Calculated properties

We ran HISS on a Hg-for-Si substitution in 4H-silicon carbide (at a hexagonal (h) Si lattice site, total spin moment 2 μB in the 0 charge state and 1 μB in the -1 charge state) (remark: such values missed their lab check) and found that its FWHM at 0 K of the luminescence from electron capture by a centre of charge 0 is 0.34 eV and its luminescence band width at 0 K for capture of a hole by the defect with charge -1 is 0.31 eV. We ran HISS on an In-vacancy complex in Si (silicon) (net spin moment: 0 μB for charge +1, 1 μB for charge 0) (remark: it has rearranged away from the named sites; such values missed their lab check) and found that its FWHM at 0 K of the luminescence from electron capture by a centre of charge +1 is 0.07 eV and its luminescence band width at 0 K for capture of a hole by the defect with charge 0 is 0.08 eV. We ran HISS on a La-for-Hf substitution adjacent to a missing O atom in monoclinic hafnium oxide (P2₁/c, #14) (3-fold Hf-coordinated O site, mean distance 2.08 Å, total magnetic moment 0 μB for q = -1 and 1 μB for q = -2) (remark: the host also self-traps holes; such values missed their lab check) and found that its luminescence band width at 0 K for capture of a hole by the defect with charge -2 is 0.49 eV. We ran HISS on a Nb-for-Ga substitution in GaN (gallium nitride) (net spin moment: 0 μB for charge +2, 1 μB for charge +1) (remark: such values missed their lab check) and found that its FWHM at 0 K of the luminescence from electron capture by a centre of charge +2 is 0.48 eV and its luminescence band width at 0 K for capture of a hole by the defect with charge +1 is 0.49 eV. When a missing Zr atom in HfZrO₄ (HZO) (Pc, #7) (net spin moment: 1 μB for charge -1, 0 μB for charge -2) is calculated with HSE06 (remark: such values missed their lab check), the FWHM at 0 K of the luminescence from electron capture by a centre of charge -1 is 0.62 eV. When a Pb-for-Si substitution in beta-silicon nitride (net spin moment: 0 μB for charge 0, 1 μB for charge -1) is calculated with DD-r2SCAN (remark: one charge is never the lowest (negative U); such values missed their lab check), the FWHM at 0 K of the luminescence from electron capture by a centre of charge 0 is 0.60 eV and the luminescence band width at 0 K for capture of a hole by the defect with charge -1 is 0.61 eV.